Calculations on a neutral missing Ta atom (site 4 of 5) in Hf2Ta5MoC6 in P1 (28-atom cell, from the pure elements) with r2SCAN meta-GGA yield a formation energy of 5.13 eV.
Calculations on a neutral missing Ni atom in Ca2PtNiN in P4/mmm (30-atom cell, from the pure elements) with r2SCAN+rVV10 (remark: doubtful) yield a formation energy of 1.65 eV.
With r2SCAN-L, we obtain for a neutral Ga-on-Sc antisite in ordered Sc0.25In0.25Ga0.5N in C2/m (32-atom cell, from the pure elements) (remark: doubtful: it includes the strain energy of another functional's geometry) a formation energy of 3.86 eV.
Calculations on a neutral W-on-Se antisite in ordered W0.75Mo0.25S1.5Se0.5 in P-6m2 (36-atom cell, from the pure elements) with r2SCAN+rVV10 yield a formation energy of 5.84 eV.
Calculations on a neutral missing Zr atom (site 2 of 2) in Zr4InSiC2 in P-6m2 (32-atom cell, from the pure elements) with HSE06 hybrid DFT (remark: doubtful: it includes the strain energy of another functional's geometry) yield a formation energy of 5.48 eV.
Calculations on a neutral O interstitial defect in Zn6S3Se2Te in P3m1 (36-atom cell, from the pure elements) with DFT-LDA (remark: doubtful: it includes the strain energy of another functional's geometry) yield a formation energy of -0.64 eV.
With PET-OMat-S (machine-learned potential), we obtain for a neutral missing P atom in PdMoP2 in P63/mmc (32-atom cell, from the pure elements) a formation energy of 1.28 eV.
With PET-MAD-S 1.6 (machine-learned potential), we obtain for a neutral C interstitial defect in Po in R-3m (32-atom cell, from the pure elements) a formation energy of 5.62 eV.
Calculations on a neutral missing O atom in infinite-layer BaCuO2 (32-atom cell, from the pure elements) with DFT-LDA (remark: doubtful: it includes the strain energy of another functional's geometry) yield a formation energy of 2.37 eV.
With MACE-MPA-0 (machine-learned potential), we obtain for a neutral In vacancy (next to 2 As and 2 P) in In3Ga5P5As3 in Pmm2 (32-atom cell, from the pure elements) a formation energy of 1.92 eV.
Calculations on a neutral missing Ga atom (site 3 of 3) in Y2PdAu3Ga4 in P-4m2 (30-atom cell, from the pure elements) with PET-MAD-S 1.6 (machine-learned potential) yield a formation energy of 1.61 eV.
With SevenNet-0+D3(BJ) (machine-learned potential), we obtain for a neutral F interstitial in CaIn2SnO6 in R3 (30-atom cell, from the pure elements) a formation energy of -0.78 eV.
With PET-OMat-S (machine-learned potential), we obtain for a neutral Te-on-Cd antisite (next to 1 S and 3 Te) in ordered Cd0.5Zn0.5S0.25Te0.75 in Pm (32-atom cell, from the pure elements) a formation energy of 2.51 eV.
With MACE-MPA-0 (machine-learned potential), we obtain for a neutral missing C atom (site 1 of 4) in NbTi5C6 in P2/m (24-atom cell, from the pure elements) a formation energy of 0.70 eV.
With r2SCAN+D3(BJ)-ATM, we obtain for a neutral Hg-on-Pd antisite (11-fold site) in Pd5HgAs in P4/mmm (28-atom cell, from the pure elements) a formation energy of 0.84 eV.
Calculations on a neutral missing In atom in Sr2In2Bi2As in C2/m (28-atom cell, from the pure elements) with r2SCAN+SOC (remark: doubtful: it includes the strain energy of another functional's geometry) yield a formation energy of 0.86 eV.
Calculations on a neutral Na-on-In antisite (site 1 of 2) in NaIn2BiI6 in R3 (30-atom cell, from the pure elements) with HSE06 hybrid DFT yield a formation energy of -1.67 eV.
Calculations on a neutral missing Sn atom in ordered Sn0.2Si0.8 in I-4m2 (30-atom cell, Sn-rich) with DFT (PBEsol) yield a formation energy of 2.19 eV.
With r2SCAN meta-GGA, we obtain for a neutral missing As atom (next to 4 Nb and 2 Ta) in ordered Ta0.125Nb0.875As0.375P0.625 in C2 (32-atom cell, from the pure elements) a formation energy of 3.99 eV.
With mBEEF, we obtain for a neutral H interstitial defect in CaSc2Pd2 in P4/mbm (30-atom cell, from the pure elements) (remark: doubtful: it includes the strain energy of another functional's geometry) a formation energy of -0.46 eV.
Calculations on a neutral Cu-on-Te antisite in Cu3VSe2Te2 in Cmm2 (32-atom cell, from the pure elements) with DFT (PBEsol) yield a formation energy of 3.45 eV.
Calculations on the neutral Ag self-interstitial in Ag3TaSSe3 in R3m (32-atom cell, from the pure elements) with DFT (PBEsol) yield a formation energy of 1.52 eV.
With HSE06 hybrid DFT, we obtain for a neutral missing Pt atom in ordered W0.5Mo0.5Pt in P4/mmm (32-atom cell, from the pure elements) (remark: doubtful: it includes the strain energy of another functional's geometry) a formation energy of 3.23 eV.
Calculations on a neutral missing Se atom (site 1 of 2) in La4BiAsSe2 in P2/m (32-atom cell, from the pure elements) with HSE06 hybrid DFT (remark: doubtful: it includes the strain energy of another functional's geometry) yield a formation energy of 4.74 eV.